compound  symmetry  system  method  remark  result
WAl5  P6_322, no. 182  Al lattice sites left vacant at random, 8% of Al sites, equivalent to 6.2 per 100 total lattice sites  DFT-PBEsol  many defects may have changed form on relaxing  typical W–W NN distance 4.76 angstrom; typical interatomic distance from tungsten to the closest aluminum atom 2.67 angstrom; typical Al–Al NN distance 2.69 angstrom
tungsten silicide (WSi2)  I4/mmm, no. 139  W lattice sites left vacant at random, 17% of W sites, equivalent to 5.8 per 100 total lattice sites  DFT-PBEsol  -  typical W–W NN distance 3.15 angstrom; typical interatomic distance from tungsten to the closest silicon atom 2.57 angstrom; typical Si–Si NN distance 2.55 angstrom